{"formula": "low-cristobalite SiO₂(101) (single-silanol coverage: 4.9 nm⁻²)", "case": "band of the Si-O stretch of OH bonded to Hf and Si (mixed with the motion of the slab's own bonds; one mode per cell) at the reacting site before the step O-HfCl3* + N2H4 → O-HfCl2(NHNH2)* + HCl (earlier: HfCl4 binds at O-H and loses Cl as HCl), in-plane cell area of 1.6 nm²", "xc": "r²SCAN+rVV10", "remark": "less sure, as it couples to atoms that were held", "share of the named motion in the band [%]": 65}
{"formula": "InGaZnO₄ (amorphous, low density, 5.24 g/cm³)", "case": "In atom (with a share of the trapped electrons; neighbours O at 2.20 and 2.57 Å; nearest metal In at 3.46 Å; 2.91 Å from the defect) at interstitial H (charge -1; as a hydroxyl; nearest metals Zn at 2.4 Å, Zn at 2.4 Å, Ga at 2.6 Å, In at 2.9 Å and In at 3.5 Å)", "xc": "r²SCAN", "remark": "a learned potential made the glass; it may ionize in a larger cell; metals trap two of the electrons, and in HSE06 such forms are almost never as stable as charge +1", "gain of s electrons in the atom's sphere (relative to the same atom without the defect)": 0.43}
{"formula": "bare monoclinic HfO2(-111)", "case": "ordered monolayer of the phosphonic acid C11H26NO3P (R-PO(OH)2 → RPO3H* + H*, R = 11-aminoundecyl, H* on a surface anion), 4.58 molecules per nm², 2 per cell", "xc": "BEEF-vdW on rev-vdW-DF2 geometries", "remark": "this kind of calculation missed its lab check; such changes were mostly too negative; a proton has passed between the heads, so the equation gives their average form", "change in work function on coating (the step in the vacuum level, with no band bending) [eV]": -1.73}
{"formula": "Si(111), with one H on each top Si atom", "case": "ordered monolayer of the alkene C14H28 (Si-H* + R-CH=CH2 → Si-CH2CH2R*, R = dodecyl), 3.13 molecules per nm², 2 per cell", "xc": "r²SCAN+rVV10 on rev-vdW-DF2 geometries", "remark": "not checked against measurements", "reaction energy per molecule (from the uncoated surface and the gas, negative if favourable) [eV]": -2.34}
{"formula": "the reaction CH2C(C)C(C)CH* → CH2CC* + CHCC* on Ru(10-11)", "xc": "RPBE//rev-vdW-DF2", "remark": "not checked against measurements", "reaction energy (each species adsorbed separately) [eV]": -0.28}
{"formula": "*MoO₂Cl₂ → *MoOCl₂ + *O on Mo(110) predosed with oxygen to 6.2 atoms nm⁻²", "case": "in-plane cell area 1.12 nm²", "xc": "harmonic transition-state theory on r²SCAN+rVV10//rev-vdW-DF2", "remark": "the same calculation in rev-vdW-DF2 missed its lab check on clean surfaces' barriers; the layer rearranges into a higher form than its reference, and a lower one may exist", "log10 of the reaction probability per collision from the gas (300 °C, if the layer doesn't block it)": 0.0}
{"formula": "NH₂ adsorbed on the clean Ir(111) surface", "case": "intact molecule, surface coverage 0.98 nm^-2", "xc": "vdW-DF2", "remark": "the same calculation in r2SCAN+rVV10 missed its lab check", "adsorption energy (negative if bound) [eV]": -2.39}